{"formula": "Ir4Al intermetallic", "case": "(100)-oriented film, approximately 9 Å thick, {310} in cubic notation", "xc": "HSE06", "average DOS within approximately ±0.2 eV of the Fermi level [states/eV per atom]": 0.513}
{"formula": "cubic neptunium monotelluride (NpTe)", "sg": "Pm-3m, #221", "xc": "rVV10", "average DOS within approximately ±0.2 eV of the Fermi level [states/eV per atom]": 2.812, "mean magnitude of the group velocity on the Fermi surface [10⁵ m/s]": 0.777, "electron spin polarization in an energy window around E_F [%]": 95.43, "maximum site-projected spin moment [Bohr magnetons]": 4.284}